Calculated properties

O-vacancy defect with SH added, near the a-Al2O3/a-InGaZnO4 heterointerface, depth in a-InGaZnO4 = 0.2 Å, relative to interface 1 by TASK (remark: one site in one model; shallow levels aren't counted; the passivant doesn't stay bonded at the defect) → most stable defect charge state with the Fermi energy at the amorphous InGaZnO4 valence-band edge 3 e, q(E_F = E_CBM), a-InGaZnO4 1 e